First-principles data

- SrCu3O3 (P1): the learned potential PET-MAD, at its own relaxed structure and not DFT's V0 (MLIP-relaxed structure) 14.23 Å³/atom, MLFF-predicted E_form after MLFF relaxation -1.180 eV/atom, formation energy with respect to competing phases, with relaxations and energies from the same ML interatomic potential 137 meV atom⁻¹
- Ba2 Cr1 N4 Sc1 (C2/m, #12): the learned potential PET-OMATPES, at its own relaxed structure and not DFT's V0 (MLIP-relaxed structure) 17.92 Å³/atom, MLFF-predicted E_form after MLFF relaxation -1.197 eV/atom, formation energy with respect to competing phases, with relaxations and energies from the same ML interatomic potential 169 meV atom⁻¹
- Cu3 O5 Sn1 (Cmcm, #63): the learned potential PET-MAD, at its own relaxed structure and not DFT's V0 (MLIP-relaxed structure) 10.40 Å³/atom, MLFF-predicted E_form after MLFF relaxation -0.840 eV/atom, formation energy with respect to competing phases, with relaxations and energies from the same ML interatomic potential 259 meV atom⁻¹
- Ni1 Si9 (I-4, #82): the learned potential PET-OMATPES, at its own relaxed structure and not DFT's V0 (MLIP-relaxed structure) 19.35 Å³/atom, MLFF-predicted E_form after MLFF relaxation 0.178 eV/atom, formation energy with respect to competing phases, with relaxations and energies from the same ML interatomic potential 281 meV atom⁻¹
- Ge3 N6 Y2 (Fdd2, #43): the learned potential PET-MAD, at its own relaxed structure and not DFT's V0 (MLIP-relaxed structure) 13.78 Å³/atom, MLFF-predicted E_form after MLFF relaxation -0.799 eV/atom, formation energy with respect to competing phases, with relaxations and energies from the same ML interatomic potential 20 meV atom⁻¹
- Ga1 W1 (R-3m, #166): the learned potential PET-MAD, at its own relaxed structure and not DFT's V0 (MLIP-relaxed structure) 15.55 Å³/atom, MLFF-predicted E_form after MLFF relaxation 0.200 eV/atom, formation energy with respect to competing phases, with relaxations and energies from the same ML interatomic potential 230 meV atom⁻¹
- TaCo6Ge6 (P6/mmm): the learned potential PET-OMATPES, at its own relaxed structure and not DFT's V0 (MLIP-relaxed structure) 12.61 Å³/atom, MLFF-predicted E_form after MLFF relaxation -0.093 eV/atom, formation energy with respect to competing phases, with relaxations and energies from the same ML interatomic potential 99 meV atom⁻¹
- B1 Se1 (C2/m, #12): the learned potential PET-MAD, at its own relaxed structure and not DFT's V0 (MLIP-relaxed structure) 17.37 Å³/atom, MLFF-predicted E_form after MLFF relaxation -0.232 eV/atom, formation energy with respect to competing phases, with relaxations and energies from the same ML interatomic potential -19 meV atom⁻¹